We ran r2SCAN on Sc$_2$Si$_3$ [#43] and found that its magnetic moment is 0.0 μB/atom. We ran r2SCAN+U on Mn$_2$VO$_6$ [#136] and found that its magnetic moment is 0.8 μB/atom. When LiHfS$_2$ [#194] is calculated with rev-vdW-DF2, the magnetic moment is 0.0 μB/atom. We ran r2SCAN on NaLaPt$_2$O$_6$ [#11] and found that its magnetic moment is 0.0 μB/atom. When K2TaNbO6 [R3m] is calculated with HSE06, the magnetic moment is 0.0 μB/atom. We ran r2SCAN on YbW$_4$C$_4$ [#87] and found that its magnetic moment is 0.0 μB/atom. We ran r2SCAN on PbTeO3 [P41] and found that its magnetic moment is 0.0 μB/atom. When Sc2SbTe [P63/mmc] is calculated with r2SCAN+rVV10, the magnetic moment is 0.0 μB/atom. When P$_4$Se$_3$ (tetraphosphorus triselenide) [#160] is calculated with r2SCAN, the magnetic moment is 0.0 μB/atom. We ran r2SCAN on Sn$_2$OF$_5$ [#5] and found that its magnetic moment is 0.0 μB/atom. We ran vdW-DF-cx on ordered Ta$_{0.5}$Nb$_{0.5}$S$_2$ [#187] and found that its magnetic moment is 0.0 μB/atom. When Cs2KSb [P63/mmc] is calculated with HSE06+D3, the magnetic moment is 0.0 μB/atom. We ran HSEsol on Sb$_4$BO$_6$(BO$_3$) [#4] and found that its magnetic moment is 0.0 μB/atom. We ran r2SCAN+U on Pb$_3$Cu$_8$ZnO$_8$ [#3] and found that its magnetic moment is 0.0 μB/atom. We ran r2SCAN on Ba$_2$SrAl$_6$Si$_2$O$_{16}$ [#5] and found that its magnetic moment is 0.0 μB/atom. We ran r2SCAN on cubic perovskite SrTaO3 [Pm-3m] and found that its magnetic moment is 0.0 μB/atom. When RbAsOF$_2$ [#19] is calculated with r2SCAN, the magnetic moment is 0.0 μB/atom. When Nb$_2$WRe [#225] is calculated with r2SCAN, the magnetic moment is 0.0 μB/atom. We ran r2SCAN on KNa$_5$(O$_2$)$_3$ [#38] and found that its magnetic moment is 0.0 μB/atom. When NaSn$_6$As$_7$ [#148] is calculated with r2SCAN, the magnetic moment is 0.0 μB/atom. When CdGa2GeN4 [Pmn21] is calculated with r2SCAN+rVV10, the magnetic moment is 0.0 μB/atom. We ran r2SCAN on Ca$_2$Mg$_2$Zn$_{15}$ [#166] and found that its magnetic moment is 0.0 μB/atom. We ran r2SCAN on Ta3Zn2InC [Fd-3m] and found that its magnetic moment is 0.0 μB/atom. When HfP2O7 [P212121] is calculated with r2SCAN, the magnetic moment is 0.0 μB/atom. When HBr (hydrogen bromide) [#62] is calculated with r2SCAN+D4, the magnetic moment is 0.0 μB/atom. When Li$_2$CoFeO$_4$ [#10] is calculated with r2SCAN+U, the magnetic moment is 0.0 μB/atom. We ran r2SCAN on Ni$_3$CdZn$_2$Al$_{12}$ [#140] and found that its magnetic moment is 0.0 μB/atom. We ran HSE06+D3 on MoTe$_2$ (molybdenum ditelluride) [#194] and found that its magnetic moment is 0.0 μB/atom. We ran r2SCAN on ScZr$_4$N$_4$ [#87] and found that its magnetic moment is 0.0 μB/atom. When ordered Ge$_{2.5}$Si$_{3.5}$As [#156] is calculated with r2SCAN+D4, the magnetic moment is 0.0 μB/atom. We ran HSE06 on Ag$_2$BeSiS$_4$ [#82] and found that its magnetic moment is 0.0 μB/atom. When ScZrPt6 [Fm-3m] is calculated with r2SCAN, the magnetic moment is 0.0 μB/atom.